DFT results

CaGa2Se4 (P-42m) | PET-OMAD-S+D3(BJ) (machine-learned potential) (remark: without LO-TO splitting) | highest Γ-point phonon frequency 280 1/cm
Al6Si5 (R-3c), (0001) in-plane biaxial strain of -2.4% | hybrid DFT (HSE06) (remark: without LO-TO splitting) | highest Γ-point phonon frequency 462 1/cm
InAl5P3Bi3 (P3m1) | DFT (r2SCAN) (remark: without LO-TO splitting) | highest Γ-point phonon frequency 427 1/cm
Mg2CdO3 (I4/mmm) | DFT-PBEsol (remark: without LO-TO splitting) | highest Γ-point phonon frequency 556 1/cm